Computed values

SevenNet-l3i5 (machine-learned potential) gives AuBiOSe in P4/nmm a lowest zone-center optical phonon frequency (negative if imaginary) of -89.06 1/cm.
CHGNet 0.3.0+D3(BJ) (machine-learned potential) predicts that C2H5N7O4 in P21/c (under 1.5 GPa pressure) (remark: doubtful: it relaxed to a cell whose proportions differ from the given one's by over 8%) has a lowest zone-center optical phonon frequency (negative if imaginary) of 29.93 1/cm.
PBEsol predicts that Fe2Pt7 in Fmmm has a lowest zone-center optical phonon frequency (negative if imaginary) of 90.98 1/cm.
HSE06 predicts that Ba4NiAu in C2/m has a lowest zone-center optical phonon frequency (negative if imaginary) of 36.70 1/cm.
PET-OMat-S (machine-learned potential) gives CdHgZn2Te4 in Pm a lowest zone-center optical phonon frequency (negative if imaginary) of 19.47 1/cm.
PET-OMat-S (machine-learned potential) gives Sc2Co4SnGe in P4/nmm a lowest zone-center optical phonon frequency (negative if imaginary) of 85.00 1/cm.
PBEsol gives ordered Mg0.5Cd0.5Se in P3m1 a lowest zone-center optical phonon frequency (negative if imaginary) of 41.46 1/cm.
MACE-MPA-0 (machine-learned potential) predicts that ordered Ge1.5Si1.5C4 in R3m has a lowest zone-center optical phonon frequency (negative if imaginary) of 79.42 1/cm.